Calculated properties

bixbyite In2O3 in Ia-3, Mg on In's site next to N on O's site, charge +2, spin 1, on the In site with 6 O at a mean 2.19 Å, about C1 symmetry, nucleus: In with 5 O at 2.10 to 2.18 Å and 1 N at 2.51 Å, 2.51 Å from the atom with the most spin by r²SCAN on HSE06 geometries → quadrupole coupling eQVzz/h of ¹¹⁵In 187 MHz, net spin on the atom (in its Voronoi cell) 0.018 electrons
bare β-Si3N4(10-10), etch step HCl(g) → Cl (on 1 Si) + H (on 1 N) (HCl splitting its H-Cl bond, starting over Si and N), 1.32 nm² cell by HSE06-D3(BJ)//r²SCAN+rVV10 (remark: not checked against measurements; a barrierless path may exist) → reverse barrier 3.69 eV
magnesium at a Σ3 (110) twist grain boundary in body-centered cubic molybdenum, solute in place of Mo, solute density per area 4.75 nm⁻² by PBEsol + Landauer transport (remark: the same calculation in r2SCAN missed its lab check on pure metals' clean boundaries; the solute hardly binds there; the solute's site lies off the boundary plane; may not be converged) → specific resistance added to the clean boundary's 0.405 fΩ m², specific resistance 1.15 fΩ m², mean electron reflection probability 57.9 %, Landauer conductance per area 0.5048 ×10¹⁵ S/m²
elementary step CH2NH2* → CH2NH* + H* on the Al/Cu-terminated θ-CuAl2(101) surface by harmonic transition-state theory on optB88-vdW//rev-vdW-DF2 (remark: the same calculation in rev-vdW-DF2 missed its lab check on barriers) → log10 of the forward rate constant in s⁻¹ (200 °C) 3.0, log10 of the forward rate constant in s⁻¹ (300 °C) 4.8, log10 of the forward rate constant in s⁻¹ (400 °C) 6.1, log10 of the backward rate constant in s⁻¹ (300 °C, per site at unit coverages) 3.0
alpha-Al2O3 in R-3c, Cl on O's site next to Si on Al's site, charge +1, spin 1/2, about C1 symmetry, nucleus: O with 3 Al at 1.81 to 1.92 Å, 2.46 Å from the atom with the most spin by HSE06 (remark: this charge is never the stable one) → isotropic ¹⁷O hyperfine coupling a -46.4 MHz, axial ¹⁷O hyperfine coupling b (A∥ = a + 2b) -8.18 MHz, quadrupole coupling eQVzz/h of ¹⁷O 2.90 MHz, field-gradient asymmetry η 0.86, net spin on the atom (in its Voronoi cell) 0.063 electrons, net s spin on the atom (in its PAW sphere) 0.005 electrons
one N2 molecule on pristine freestanding 1L InSe by transition-state theory on RPBE-D3(0) on r²SCAN+rVV10 geometries (remark: not checked against measurements; bonds of the sheet break open; rough, by a factor of ten or more; no tunnelling) → log10 of the rate of crossing the barrier through the sheet in s⁻¹ (per opening, from the gas at 1 bar, 25 °C) -54.4, log10 of the rate of crossing the barrier through the sheet in s⁻¹ (per opening, from the gas at 1 bar, 400 °C) -20.9
alpha-quartz SiO2, substitutional C impurity at the O site adjacent to a substitutional S impurity at the O site, charge +1, spin 1/2, about C1 symmetry, nucleus: O with 2 Si at 1.60 to 1.62 Å, 2.73 Å from the atom with the most spin by PBEsol on HSE06 geometries → isotropic ¹⁷O hyperfine coupling a -22.5 MHz, axial ¹⁷O hyperfine coupling b (A∥ = a + 2b) -3.67 MHz, quadrupole coupling eQVzz/h of ¹⁷O -4.91 MHz, net spin on the atom (in its Voronoi cell) 0.025 electrons
amorphous indium gallium zinc oxide with an atomic ratio of In:Ga:Zn = 2:1:3, O atom (bonded to 1 Ga and 2 Zn at 1.79 to 1.94 Å), defect-free, melt-quenched sample 4 by r²SCAN with semicore states (remark: such values missed their lab check; a learned potential made the glass) → quadrupole coupling C_Q of ¹⁷O 4.58 MHz